## cubic double perovskite Ba2YIrO6
r2SCAN results
V/N: 14.6 Å3/atom